second intermediate in the aqueous cleavage of the Si-N bond of SiF3-NHCH3 (a cluster model of SiCN) by HF with H3O⁺, 3 further explicit waters, etchant at 1 mol/L, its parts already together, associative path; at this point: adduct by ωB97M-V/SMD//B3LYP-D4 → bond order (Wiberg) of the Si–N linkage to the departing fragment 0.45, intrinsic atomic orbital partial charge on the central silicon atom 1.98 e, IAO-derived partial atomic charge on the N being displaced -0.62 e, bond order (Wiberg) of the new Si–O linkage 0.39
first intermediate in the aqueous hydrolysis of the Si-N bond of SiF3-NHSi(OH)3 (a cluster model of silicon nitride), 3 further explicit waters, in pure water, associative path; at this point: adduct by ωB97M-V/SMD//B3LYP-D4 → bond order (Wiberg) of the Si–N linkage to the departing fragment 0.76, intrinsic atomic orbital partial charge on the central silicon atom 1.99 e, IAO-derived partial atomic charge on the N being displaced -1.22 e, bond order (Wiberg) of the new Si–O linkage 0.56
the first intermediate in the aqueous cleavage of the Si-N bond of SiF3-N(SiH3)2 (a cluster model of silicon nitride) by HF, 6 further explicit waters, etchant at 1 mol/L, associative path; at this point: adduct by ωB97M-V/SMD//B3LYP-D4 → bond order (Wiberg) of the Si–N linkage to the departing fragment 0.76, intrinsic atomic orbital partial charge on the central silicon atom 1.98 e, IAO-derived partial atomic charge on the N being displaced -1.33 e
SiF3-N(CH3)2 cluster model of SiCN at the second transition state of Si–N cleavage by HF(aq) with H3O⁺(aq), 3 further explicit waters, etchant at 1 mol/L, its parts already together, associative path; at this point: Si-O forms by ωB97M-V/SMD//B3LYP-D4 → bond order (Wiberg) of the Si–N linkage to the departing fragment 0.47, intrinsic atomic orbital partial charge on the central silicon atom 2.03 e, IAO-derived partial atomic charge on the N being displaced -0.48 e, Wiberg bond index (WBI) for the incipient Si–O bond 0.07
aqueous H2PO4⁻ + Si(NH2)F2-N(SiH3)2 (nitride cluster model), fourth transition state of Si-N bond cleavage, 3 further explicit waters, etchant at 1 mol/L, associative path; at this point: H transfer by ωB97M-V/SMD//B3LYP-D4 → bond order (Wiberg) of the Si–N linkage to the departing fragment 0.62, intrinsic atomic orbital partial charge on the central silicon atom 1.84 e, IAO-derived partial atomic charge on the N being displaced -1.32 e
fourth transition state in the aqueous cleavage of the Si-N bond of Si(NH2)F2-N(SiH3)2 (a cluster model of silicon nitride) by H3PO4 with H3O⁺, 3 further explicit waters, etchant at 1 mol/L, its parts already together, associative path; at this point: H transfer by ωB97M-V/SMD//B3LYP-D4 → bond order (Wiberg) of the Si–N linkage to the departing fragment 0.47, intrinsic atomic orbital partial charge on the central silicon atom 1.87 e, IAO-derived partial atomic charge on the N being displaced -1.08 e
first saddle point on the reaction path for Si–N bond rupture by H3PO4 in water-solvated SiF3-NHSi(CH3)3 (cluster model for SiCN), 3 further explicit waters, etchant at 1 mol/L, associative path; at this point: Si-O forms by ωB97M-V/SMD//B3LYP-D4 → bond order (Wiberg) of the Si–N linkage to the departing fragment 0.87, intrinsic atomic orbital partial charge on the central silicon atom 1.99 e, IAO-derived partial atomic charge on the N being displaced -1.18 e, Wiberg bond index (WBI) for the incipient Si–O bond 0.23
fourth transition state in the aqueous cleavage of the Si-N bond of SiF2-NH in the ring SiF2NH(SiH2NH)3 (a cluster model of silicon nitride) by OH⁻, 3 further explicit waters, etchant at 1 mol/L, associative path; at this point: Si-N breaks and H transfer by ωB97M-V/SMD//B3LYP-D4 → bond order (Wiberg) of the Si–N linkage to the departing fragment 0.22, intrinsic atomic orbital partial charge on the central silicon atom 1.92 e, IAO-derived partial atomic charge on the N being displaced -0.98 e
TS3 for Si–N cleavage in SiF3-NHSiH3 (Si3N4 cluster model) by HF in water, 2 further explicit waters, etchant at 1 mol/L, associative path; at this point: Si-O forms by ωB97M-V/SMD//B3LYP-D4 → bond order (Wiberg) of the Si–N linkage to the departing fragment 0.47, intrinsic atomic orbital partial charge on the central silicon atom 2.05 e, IAO-derived partial atomic charge on the N being displaced -0.96 e, Wiberg bond index (WBI) for the incipient Si–O bond 0.05
the third transition state in the aqueous cleavage of the Si-N bond of Si(NH2)3-NH2 (a cluster model of silicon nitride) by OH⁻, 6 further explicit waters, etchant at 1 mol/L, associative path; at this point: Si-N breaks and H transfer by ωB97M-V/SMD//B3LYP-D4 → bond order (Wiberg) of the Si–N linkage to the departing fragment 0.21, intrinsic atomic orbital partial charge on the central silicon atom 1.75 e, IAO-derived partial atomic charge on the N being displaced -0.81 e
TS2 structure on the Si–N cleavage pathway of SiF3-NHCH3 (a molecular model of SiCN) reacting with H3PO4 in water, 3 further explicit waters, etchant at 1 mol/L, associative path; at this point: 2 H transfers by ωB97M-V/SMD//B3LYP-D4 → bond order (Wiberg) of the Si–N linkage to the departing fragment 0.73, intrinsic atomic orbital partial charge on the central silicon atom 1.97 e, IAO-derived partial atomic charge on the N being displaced -0.84 e
third transition state in the aqueous cleavage of the Si-N bond of Si(NHSiH3)(OH)2-NHSiH3 (a cluster model of silicon nitride) by HF2⁻ with NH4⁺, 3 further explicit waters, etchant at 1 mol/L, its parts already together, associative path; at this point: Si-N breaks by ωB97M-V/SMD//B3LYP-D4 → bond order (Wiberg) of the Si–N linkage to the departing fragment 0.25, intrinsic atomic orbital partial charge on the central silicon atom 1.87 e, IAO-derived partial atomic charge on the N being displaced -0.97 e